{"formula": "Ag2ZnSiTe4", "sg": "I-4", "case": "on the lattice of Na2ZnSiTe4", "xc": "TASK", "reciprocal of the direction-averaged inverse hole effective mass [m0]": 0.358}
{"formula": "Mg2LaTaO6", "sg": "R-3, #148", "case": "+1% [11-20] uniaxial strain", "xc": "GGA-PBEsol", "remark": "doubtful", "reciprocal of the direction-averaged inverse hole effective mass [m0]": 2.536}
{"formula": "CaSiCl6", "sg": "Fm-3m, #225", "xc": "LDA", "remark": "doubtful", "reciprocal of the direction-averaged inverse hole effective mass [m0]": 1.518}
{"formula": "C22H12S4", "sg": "P-1, #2", "case": "at 3 GPa", "xc": "LDA", "remark": "doubtful", "reciprocal of the direction-averaged inverse hole effective mass [m0]": 3.632}